{"compound": "KLaO6Sn2", "space_group": "I-42m, No. 121", "method": "HSE06@PBE", "calculated electronic band gap [eV]": 3.3}
{"compound": "Al2Ga2Yb(100)", "space_group": "I4/mmm, No. 139", "system": "4.1 Å film", "method": "DFT-PBEsol", "calculated electronic band gap [eV]": 0.0}
{"compound": "ORa", "space_group": "P63/mmc, No. 194", "method": "DFT-r2SCAN", "calculated electronic band gap [eV]": 2.6}
{"compound": "NbW", "system": "(111)-oriented slab, about 7 Å thick", "method": "DFT-HSE06", "calculated electronic band gap [eV]": 0.0}
{"compound": "ordered Si0.375Ge0.625", "space_group": "Amm2, No. 38", "method": "PBE0", "remark": "doubtful: the run may have ended in a false, metastable or unconverged electronic or spin state", "calculated electronic band gap [eV]": 0.0}
{"compound": "Nb2TiMoC4", "space_group": "I-4m2", "method": "DFT-HSE06", "calculated electronic band gap [eV]": 0.0}
{"compound": "Li2O4W", "space_group": "R-3, No. 148", "method": "vdW-DF3-opt2", "calculated electronic band gap [eV]": 5.2, "experiment": "optical gap = 3.5 eV (indirect allowed Tauc fit, UV-Vis Kubelka-Munk Tauc plot)"}
{"compound": "LiMgPd9W", "space_group": "I4/mmm, No. 139", "method": "r2SCAN+SOC", "calculated electronic band gap [eV]": 0.0}
{"compound": "Cd2SSe", "space_group": "I41/amd", "method": "OFR2", "calculated electronic band gap [eV]": 0.0}
{"compound": "Hf2N2O(010)", "space_group": "P21/m, No. 11", "system": "3.4 Å film", "method": "DFT-HSE06", "calculated electronic band gap [eV]": 3.3}
{"compound": "SnZr2(101)", "space_group": "I4/mcm, No. 140", "system": "10.9 Å film", "method": "HISS", "calculated electronic band gap [eV]": 0.0}
{"compound": "SrPdAl3", "space_group": "I4mm", "system": "(100) surface, 13.0 Å film", "method": "DFT-HSE06", "calculated electronic band gap [eV]": 0.0}